| crystal | symmetry | theory | remark | hole effective mass (harmonic mean over directions) [mₑ] |
|---|---|---|---|---|
| GaAl2N3 | No. 156 | DFT (LDA) | doubtful | 0.577 |